Calculated properties

[PBEsol] Ru₃TiSc₂Si₃ (Amm2, No. 38): bulk modulus K = 184 GPa
[PBEsol] GaAl3AsSb3 (P3m1): bulk modulus K = 55 GPa
[PET-MAD-S 1.6+D3(BJ) (machine-learned potential)] Ga₃AlS₄F₄ (P3m1, No. 156): bulk modulus K = 38 GPa
[PBEsol] PtIn (Pm-3m): bulk modulus K = 163 GPa
[PET-OMat-S (machine-learned potential)] Sn₈Pt₇Ni (P3̄m1, No. 164): bulk modulus K = 119 GPa
[PBEsol] SrBiO3 (R3): bulk modulus K = 93 GPa
[SevenNet-l3i5+D3(BJ) (machine-learned potential)] Ga₃InSe₄ (Cm, No. 8): bulk modulus K = 32 GPa
[PET-OMAD-S+D3(BJ) (machine-learned potential)] Ga₆Te₂Se₃S (Cm, No. 8): bulk modulus K = 34 GPa